Simulation summary

compound  space group  system  functional  remark  ΔEf [eV]  observed
Pt2Al3  P-3m1  O_i^× center, 30-atom cell, Pt-rich  TPSS  doubtful: it includes the strain energy of another functional's geometry  -1.15  -
InGaAl2O6  R3  Va_Al^× center (site 2 of 2), 40-atom cell, from the pure elements  MACE-MPA-0 (machine-learned potential)  -  10.44  -
WMo2Ge6  C2/m  Mo_Ge^× center (next to 5 Ge and 5 Mo), 27-atom cell, from the pure elements  r²SCAN  doubtful: it includes the strain energy of another functional's geometry  2.31  -
WMo3S4Se4  Pm  Mo_Se^× center (site 2 of 4), 24-atom cell, from the pure elements  rev-vdW-DF2  -  4.82  -
ordered Ga0.5Al0.5P  P-4m2  H_i^× center, 32-atom cell, from the pure elements  GGA-PBEsol  -  1.76  -
Cd3Zn3TeS2Se3  P31m  Te_Cd^× center, 36-atom cell, from the pure elements  GGA-PBE  -  2.81  -
β-BiI  -  Va_Bi^× center (5-fold site), 24-atom cell, Bi-rich  vdW-DF  doubtful: it includes the strain energy of another functional's geometry  0.85  -
α-AlF3  R-3c  neutral F vacancy, 32-atom cell, F-rich  WC  doubtful: it includes the strain energy of another functional's geometry  6.88  -
TaMo3S6Se2  Pm  Mo_i^× center, 24-atom cell, from the pure elements  optB88-vdW  doubtful: it includes the strain energy of another functional's geometry  0.92  -
TiS2  P-3m1  Va_Ti^× center, 27-atom cell, Ti-rich  GGA-PBE  doubtful: it includes the strain energy of another functional's geometry  6.91  -
BiSb3SeTe5  Cm  neutral Sb-on-Te antisite (site 2 of 5), 30-atom cell, from the pure elements  PBE+D3(BJ)  -  0.69  -
fcc Ir  Fm-3m  neutral Ir vacancy, 27-atom cell, from the pure elements  GFN1-xTB (tight binding)  -  -0.53  Ir (Fm-3m): vacancy formation energy = 1.97 eV
TiNbB4  P-3m1  Va_Nb^× center, 54-atom cell, from the pure elements  PET-OMat-S (machine-learned potential)  -  2.87  -
Bi2Te2Se  R-3m  Va_Bi^× center, 35-atom cell, from the pure elements  PBE+D3(BJ)  -  2.70  -
PtZnGa2Al2  R3m  Va_Ga^× center (4-fold site), 24-atom cell, from the pure elements  GGA-PBEsol  -  1.24  -
W2MoGeSi5  Cm  Va_Si^× center (next to 3 Ge, 1 Mo, 2 Si and 4 W), 27-atom cell, from the pure elements  r²SCAN  -  2.32  -